Task: estimate the r2SCAN shifted to the HSE06 gap result for KN$_{5}$ in Pnma.
Answer: refractive index in the long-wavelength limit 1.58, high-frequency relative permittivity 2.51, refractive index at 589 nm 1.60, Δn (long-wavelength limit) 0.178, birefringence value (Δn) at λ = 589 nm 0.186 and Abbe no. 54